Computed values

PET-OMat-S (machine-learned potential) run on V6RhNi (space group Pm-3) finished: bulk elastic modulus = 195 GPa
hybrid DFT (HSE06) run on PtPd2Al (space group P4/mmm) finished: bulk elastic modulus = 199 GPa
DFT (PBEsol) run on InGa6P7 (space group Imm2) finished: bulk elastic modulus = 82 GPa
PET-MAD-S 1.6 (machine-learned potential) run on HfZr4MoN6 (space group P3m1) finished: bulk elastic modulus = 229 GPa
DFT (PBEsol) run on HfTi2Zn (space group P4/mmm) finished: bulk elastic modulus = 117 GPa
hybrid DFT (HSE06) run on AlIr2Sn2 (space group P-3m1) finished: bulk elastic modulus = 168 GPa
PET-OMat-S (machine-learned potential) run on Pd2Cd5Ag (space group Cmmm) (remark: doubtful: it relaxed to a cell whose proportions differ from the given one's by over 8%) finished: bulk elastic modulus = 80 GPa
DFT (PBEsol) run on NbPdSi (space group P-62m) finished: bulk elastic modulus = 212 GPa
DFT (PBEsol) run on LiCa2PO (space group P4/mmm) finished: bulk elastic modulus = 72 GPa
PET-MAD-S 1.6 (machine-learned potential) run on MgCd2HgSe4 (space group I-42m) finished: bulk elastic modulus = 47 GPa
PET-MAD-S 1.6 (machine-learned potential) run on ScTaAl4 (space group F-43m) finished: bulk elastic modulus = 129 GPa
PET-OMAD-S (machine-learned potential) run on B5N4P (space group I-4) finished: bulk elastic modulus = 291 GPa
DFT (PBEsol) run on Lu2AsTe (space group R3m) finished: bulk elastic modulus = 78 GPa
DFT (PBEsol) run on CaAg2TiS4 (space group I-4) finished: bulk elastic modulus = 59 GPa
MACE-MPA-0 (machine-learned potential) run on Sc3InB4 (space group Pmmm) (remark: doubtful: it relaxed to a cell whose proportions differ from the given one's by over 8%) finished: bulk elastic modulus = 110 GPa
EAM (force field) run on Ta2PtTi3 (space group R-3m) finished: bulk elastic modulus = 152 GPa
LC-ωPBE run on BaCaOSe (space group P6_3mc) finished: bulk elastic modulus = 48 GPa
PET-MAD-S 1.6 (machine-learned potential) run on GaAlB3N5 (space group R3m) finished: bulk elastic modulus = 278 GPa
N12 run on Rb3OI (space group Pm-3m) finished: bulk elastic modulus = 16 GPa
MACE-MPA-0+D3(BJ) (machine-learned potential) run on Al2SeSH2 (space group P1) finished: bulk elastic modulus = 19 GPa
DFT (PBEsol) run on La4Ni3Ir (space group Pm) finished: bulk elastic modulus = 38 GPa
DFT (PBEsol) run on Sr2Zn3HgAl4 (space group Amm2) finished: bulk elastic modulus = 63 GPa
DFT-LDA run on InAlPBi (space group P222_1) finished: bulk elastic modulus = 57 GPa
DFT (PBEsol) run on NbMoVCrC2 (space group P4mm) finished: bulk elastic modulus = 278 GPa